Computed values

PBEsol predicts that Rh4Pt (I4/m, no. 87) (constrained to the Rh4Ni lattice) has a density of states within about 0.2 eV of the Fermi energy of 1.252 states/eV per atom.
MN15-L predicts that Pt3Au2Cu (P-3m1) (-1.5% uniaxial strain along [1-100], other dimensions held) has a density of states within about 0.2 eV of the Fermi energy of 0.444 states/eV per atom.
r²SCAN+rVV10 predicts that Ru4CoAl5 (P4/mmm) has a density of states within about 0.2 eV of the Fermi energy of 0.651 states/eV per atom.
TASK gives CaIrSn (P4/nmm) a density of states within about 0.2 eV of the Fermi energy of 0.415 states/eV per atom.